First-principles data

r2SCAN gives tetragonal VNi6Be in No. 123 a formation energy of -0.2 eV per atom.

r2SCAN gives rhombohedral Sr3Mn2Sb2Te2 in No. 166 a formation energy of -1.3 eV per atom.

r2SCAN gives Fe4ZrN5 in I-4 a formation energy of -0.5 eV per atom.

r²SCAN+rVV10 predicts that Cs3Ag3Bi2 in R-3m has a formation energy of -0.3 eV per atom.

PBE predicts that orthorhombic LuAl in No. 63 has a formation energy of -0.4 eV per atom.

r²SCAN+rVV10 gives AgBiTe2 in P63mc a formation energy of -0.2 eV per atom.

HSE06 predicts that Ba2Lu2Hf2O9 in P3 has a formation energy of -3.5 eV per atom.

r²SCAN+rVV10 gives MgI2 in I-42d a formation energy of -1.1 eV per atom. When MgI2 (P-3m1) is measured, the formation enthalpy is -364 kJ/mol (298 K).